First-principles data

According to r2SCAN+rVV10, KBiHgS3 in P21/m has a mean Bader basin volume V_Bader of K of 21.0 Å3, a mean Bader basin volume V_Bader of Bi of 23.1 Å3, a mean Bader basin volume V_Bader of Hg of 23.3 Å3 and a mean Bader basin volume V_Bader of S of 31.5 Å3.